DFT results

Compound; Symmetry; Case; Functional; Result
BiHHgSr; P3m1; element: Sr; PBEsol, harmonic; "wavenumber of the softest Γ-point optical mode from DFT-PBEsol (negative when imaginary) 85 cm⁻¹; highest Γ-point phonon frequency without LO-TO splitting (PBEsol) 1168 cm⁻¹; minimum phonon wavenumber over wave vectors that double the unit cell (DFT-PBEsol, negative when imaginary) -11 cm⁻¹; PBEsol minimum phonon frequency ω_min (negative if imaginary, otherwise set to 0) -11 cm⁻¹; PBEsol highest phonon frequency ω_max 1233 cm⁻¹"
CsCu3Se2; P-3m1; element: Cu; PBEsol, harmonic; "wavenumber of the softest Γ-point optical mode from DFT-PBEsol (negative when imaginary) 57 cm⁻¹; highest Γ-point phonon frequency without LO-TO splitting (PBEsol) 341 cm⁻¹; minimum phonon wavenumber over wave vectors that double the unit cell (DFT-PBEsol, negative when imaginary) 20 cm⁻¹; PBEsol minimum phonon frequency ω_min (negative if imaginary, otherwise set to 0) 0 cm⁻¹; PBEsol highest phonon frequency ω_max 345 cm⁻¹; average phonon wavenumber in GGA-PBEsol 126 cm⁻¹"
BaIn2Po4; I422; element: Ba; PBEsol, harmonic; "wavenumber of the softest Γ-point optical mode from DFT-PBEsol (negative when imaginary) 17 cm⁻¹; highest Γ-point phonon frequency without LO-TO splitting (PBEsol) 160 cm⁻¹; minimum phonon wavenumber over wave vectors that double the unit cell (DFT-PBEsol, negative when imaginary) 20 cm⁻¹; PBEsol minimum phonon frequency ω_min (negative if imaginary, otherwise set to 0) 0 cm⁻¹; PBEsol highest phonon frequency ω_max 163 cm⁻¹; average phonon wavenumber in GGA-PBEsol 77 cm⁻¹"
CsTlI2; P4/mmm; element: Tl; PBEsol, harmonic; "wavenumber of the softest Γ-point optical mode from DFT-PBEsol (negative when imaginary) 12 cm⁻¹; highest Γ-point phonon frequency without LO-TO splitting (PBEsol) 79 cm⁻¹; minimum phonon wavenumber over wave vectors that double the unit cell (DFT-PBEsol, negative when imaginary) 9 cm⁻¹; PBEsol minimum phonon frequency ω_min (negative if imaginary, otherwise set to 0) 0 cm⁻¹; PBEsol highest phonon frequency ω_max 94 cm⁻¹; average phonon wavenumber in GGA-PBEsol 47 cm⁻¹"
BrCsI2; R3m; element: Cs; PBEsol, harmonic; "wavenumber of the softest Γ-point optical mode from DFT-PBEsol (negative when imaginary) 33 cm⁻¹; highest Γ-point phonon frequency without LO-TO splitting (PBEsol) 153 cm⁻¹; minimum phonon wavenumber over wave vectors that double the unit cell (DFT-PBEsol, negative when imaginary) 11 cm⁻¹; PBEsol minimum phonon frequency ω_min (negative if imaginary, otherwise set to 0) 0 cm⁻¹; PBEsol highest phonon frequency ω_max 193 cm⁻¹; average phonon wavenumber in GGA-PBEsol 63 cm⁻¹"